Calculated properties

a mean-field microkinetic model on rev-vdW-DF2 (worse than guessing on published processes) gives AB-type thermal ALD of Ru on Ru(10-15) (A = Ru(EtCp)2, B = HCOOH) (doses: 10 Pa for 2 s then 100 Pa for 10 s, with 5 s purges) (remark: this model missed its lab check; every site acts as a step edge in the model; the precursor already loosens a ligand as it lands; the model has no sink for the precursor's carbon, so any that stays limits growth; no growth of Ru, with solid C favoured; that may be false, as this functional puts deposition too far uphill) a net growth per cycle (GPC) of Ru at 200 °C of 0.00 atoms/nm² and a net growth per cycle (GPC) of Ru at 300 °C of 0.00 atoms/nm².

a mean-field microkinetic model on r2SCAN+rVV10//rev-vdW-DF2 (worse than guessing on published processes) gives thermal ALD of RuSi using RuF5 followed by SiH2I2 on Ru/Si-terminated CsCl-type RuSi(110) (doses: 10 Pa for 2 s then 100 Pa for 10 s, with 5 s purges) (remark: this model missed its lab check; some by-products' volatility is assumed; saturation is unsure, as dense layers rebuild the surface; self-limited growth, off the film's composition; the amount may depend on the film's assumed reach) a net growth per cycle (GPC) of Ru at 100 °C of 5.5 atoms/nm², a net growth per cycle (GPC) of Si at 100 °C of 8.2 atoms/nm², a net growth per cycle (GPC) of Ru at 200 °C of 10 atoms/nm², a net growth per cycle (GPC) of Si at 200 °C of 15 atoms/nm², a net growth per cycle (GPC) of Ru at 300 °C of 11 atoms/nm² and a net growth per cycle (GPC) of Si at 300 °C of 16 atoms/nm².